First-principles data

Task: estimate the r²SCAN result for V6CrCo (Pm-3).
Answer: formation enthalpy 0.0 eV atom⁻¹

Task: estimate the HSE result for rhombohedral Mg2MnSnO6 (R3).
Answer: max. abs. magnetic moment per Mn atom (within atomic spheres) 2.68 μ_B

Task: estimate the r2SCAN shifted to the HSE06 gap result for orthorhombic CsRhF5 (Imma).
Answer: computed absorption onset relative to the band gap 0.70 eV, direct-transition absorption onset at α = 10 × 10⁴ cm⁻¹ 3.39 eV, α_direct at λ = 589 nm 0.00 per μm and maximum theoretical PV efficiency for a 0.5-micrometer-thick absorber (direct absorption only) 2.1 %

Task: estimate the r2SCAN with spin–orbit coupling result for monoclinic C4H4CuN2O4Re (P21/c).
Answer: r2SCAN E_g w/ SOC 1.20 eV

Q: What does r²SCAN give for monoclinic Ca3Ni2Ge4 (C2/m)?
A: The imaginary part of the interband dielectric function at 0.5 eV is 47, the imaginary part of the interband dielectric function at 0.75 eV is 25, the imaginary part of the interband dielectric function at 1 eV is 14, the imaginary part of the interband dielectric function at 1.25 eV is 16, the imaginary part of the interband dielectric function at 1.5 eV is 9.4 and the imaginary part of the interband dielectric function at 2 eV is 12.

Task: estimate the r²SCAN result for orthorhombic CsCoPu2S4 (Cmcm).
Answer: formation enthalpy -1.7 eV atom⁻¹

Task: estimate the r²SCAN result for ScNb5 (Cmmm).
Answer: per-atom electron population of the occupied Sc(3d) states 1.8, normalized first moment of the occupied Sc 3d projected density of states about E_F -1.28 eV, per-atom electron population of the occupied Nb(4d) states 4.3 and normalized first moment of the occupied Nb 4d projected density of states about E_F -1.63 eV

Task: estimate the r²SCAN result for tetragonal MgIrGa5 (P4/mmm).
Answer: bandgap calculated with spin–orbit coupling (SOC) 0.00 eV